DFT-r2SCAN gives an O atom (bonded to 1 Ga and 3 Zn at 1.81 to 2.09 Å) in amorphous InGaZnO4 cooled from the melt at 3 K/ps (defect-free, quenched sample 2) (remark: such values missed their lab check; a learned potential made the glass; the sign means little, as η is near 1) a quadrupole coupling C_Q of ¹⁷O of -3.18 MHz and a field-gradient asymmetry η of 0.99.